subsurface interstitial O under the W(110) surface, the most weakly bound atom of an adsorbed layer of 10.5 O atoms/nm² (6 per cell), with the others left on the surface, most stable site 2.15 to 4.3 Å deep
functional: rev-vdW-DF2
height of the oxygen atom over the uppermost atoms of the pristine surface: -3.68 Å
closest oxygen–tungsten contact distance: 1.97 Å
distance between O and its nearest O neighbour in the adsorbed layer: 5.09 Å
net Bader charge of O: -1.24 e

Ru(0001) with O at the transition state for inward diffusion, the most weakly bound atom of an adsorbed layer of 15.7 O atoms/nm² (9 per cell), with the others left on the surface, between its most stable site up to 2.15 Å deep and that 2.15 to 4.3 Å deep
functional: rev-vdW-DF2
height of the oxygen atom over the uppermost atoms of the pristine surface: -2.02 Å
closest oxygen–ruthenium contact distance: 1.87 Å
distance between O and its nearest O neighbour in the adsorbed layer: 3.81 Å
net Bader charge of O: -0.93 e